## ordered CsRbK0.5Na0.5As (space group P3m1)
MS1 results
remark: doubtful: it includes the strain energy of another functional's geometry
energy of mixing ΔE_mix (reference states: Rb4KNaAs2 and Cs4KNaAs2, both in space group P-6m2): 5.575 meV atom⁻¹